crystal & system & functional & remark & result \\
\hline
H-covered Si(110) surface, apart from the reacting sites & reaction F* + H* → HF(g) (recombinative desorption) at two top atoms that face each other across a trough (Si-F and Ge-H), 1.25 nm² simulation cell & RPBE//r2SCAN+rVV10 & not checked against measurements & E$_{rxn}$ to fully separated products 2.58 eV; reaction energy to the adsorbed products, before desorption 2.57 eV; E$_{des}$ (product) 0.01 eV \\
dissociation of adsorbed TaF$_{5}$ into TaF$_{4}$* and F* on Al-terminated Al$_{3}$Ta(110) bearing 2.9 C$_{2}$H$_{5}$ per nm² & periodic surface cell of 1.4 square nanometres & RPBE//rev-vdW-DF2 & this method puts whole depositions too far uphill & reaction energy with each species adsorbed separately -0.20 eV \\
amorphous SrTiO3 & reaction Ti-O + H2 → Ti-H + H-O of one molecule with one Ti-O bond, mean over 3 typical bonds & r2SCAN+rVV10 & this method missed its lab check on reaction energies; a learned potential made the glass; the search is unsure in glasses with a metal; reducing the cations instead may be far more favourable; at some sites the attacked bond doesn't fully break & reaction energy ΔE referenced to the isolated molecule and the bare glass, negative if favorable 1.10 eV \\
the reaction CH2CHCH2* + O* → CH2CHCH* + OH* on Ir(100) & - & rev-vdW-DF2 & not checked against measurements & reaction energy with each species adsorbed separately -0.39 eV \\
amorphous InGaZnO4 with 6.9 OH per nm² & reaction O-H* + Ta(NMe2)5 → O-Ta(NMe2)4* + HNMe2 (first ligand exchange), 1.16 nm² cell & r2SCAN+rVV10 & not checked against measurements; one patch of a glass that a learned potential made; other bonds change too & E(separated products) − E(separated reactants) -2.54 eV; E(adsorbed products) − E(separated reactants), before desorption -3.07 eV; E$_{des}$ (product) 0.53 eV \\
GeSe (amorphous) & reaction Ge-Se + H2O → Ge-OH + H-Se of one molecule with one Ge-Se bond, average of 2 typical bonds & r2SCAN+rVV10 & this method missed its lab check on reaction energies; a learned potential made the glass; many such bonds gave no path & reaction energy ΔE referenced to the isolated molecule and the bare glass, negative if favorable 0.97 eV \\
reaction Mo(CH2CHCH2)Cp(CO)2* → Mo(CH2CHCH2)Cp(CO)* + CO* on Mo(111) & - & rev-vdW-DF2 & this method puts whole depositions too far uphill; an adsorbate's ring lies on the surface, and has nearly left its metal & reaction energy with each species adsorbed separately -0.49 eV \\
Hf$_{2}$Si$_{2}$O$_{5}$N$_{2}$ (amorphous) & reaction Si-N + HBr → Si-Br + H-N of one molecule with one Si-N bond, average of 3 typical bonds & r2SCAN+rVV10 & this method missed its lab check on reaction energies; a learned potential made the glass; the search is unsure in glasses with a metal; many such bonds gave no path; at some sites the attacked bond doesn't fully break & reaction energy ΔE referenced to the isolated molecule and the bare glass, negative if favorable 0.51 eV \\
reaction Zr(MeCp)2* → Zr(MeCp)* + (MeCp)* on Si-terminated ZrSi2(021) (axes c < a < b) & - & rev-vdW-DF2 & this method puts whole depositions too far uphill & reaction energy with each species adsorbed separately -0.33 eV \\
the reaction Hf(N(CH3)2)CpN* → Hf(N(CH3)2)(Cp)* + N* on Hf/N-terminated HfN(100) & - & RPBE//rev-vdW-DF2 & this method puts whole depositions too far uphill & reaction energy with each species adsorbed separately 2.24 eV \\
reaction Ti(CH3)Cl3* + Si* → Ti(CH3)Cl2* + SiCl* on Si/Ti-terminated C54-TiSi2(131) (axes a < b < c) & - & r2SCAN+rVV10//rev-vdW-DF2 & this method puts whole depositions too far uphill & reaction energy with each species adsorbed separately -0.04 eV \\
As$_{2}$Se$_{3}$ (amorphous) & reaction Se-Se + H2O → Se-OH + H-Se of one molecule with one Se-Se bond, average of 3 typical bonds & rev-vdW-DF2 on r2SCAN+rVV10 geometries & the same calculation in r2SCAN+rVV10 missed its lab check on reaction energies; a learned potential made the glass; many such bonds gave no path & reaction energy ΔE referenced to the isolated molecule and the bare glass, negative if favorable 1.07 eV \\
Ge(110), with one H on each top Ge atom & etch step (*Ge)(*GeH)GeBr2 + Br2(g) → (*Ge)GeBr3 + *GeHBr (Br2 breaking the Ge-Ge chain bond; once the site has reacted with 1 HBr), 1.36 nm² cell & HSE06-D3(BJ)//r2SCAN+rVV10 & not checked against measurements; other bonds change too & E(product) − E(separated reactants) -1.94 eV \\
otherwise clean InP(111)A-2×2 & reaction H* + H* → H2(g) (recombinative desorption) at two bonded surface atoms (In-H and P-H), 1.80 nm² simulation cell & rev-vdW-DF2//r2SCAN+rVV10 & not checked against measurements & E$_{rxn}$ to fully separated products -0.04 eV; reaction energy to the adsorbed products, before desorption -0.08 eV; E$_{des}$ (product) 0.04 eV \\
COH* dissociation to CO* + H* at the (111) surface of platinum & - & rev-vdW-DF2 & not checked against measurements & reaction energy with each species adsorbed separately -0.48 eV \\
H$_{2}$* → 2 H* on Al/Rh-terminated RhAl(110) at 4.9 I nm⁻² precoverage & periodic surface cell of 1.01 square nanometres & optB88-vdW//rev-vdW-DF2 & not checked against measurements & reaction energy with each species adsorbed separately -0.44 eV \\